{"compound": "trigonal ZnCN2", "space_group": "P3121", "method": "r²SCAN", "crystallographic density Dx [g/cm3]": 3.32, "formation energy with respect to competing phases [meV/atom]": 36, "cohesive energy per atom [eV per atom]": 4.78}
{"compound": "trigonal RhMg6Ge2H6", "space_group": "P-3m1", "method": "r²SCAN", "crystallographic density Dx [g/cm3]": 3.31, "formation energy with respect to competing phases [meV/atom]": 53, "cohesive energy per atom [eV per atom]": 2.80, "Fermi-level density of states [per eV per atom]": 0.14}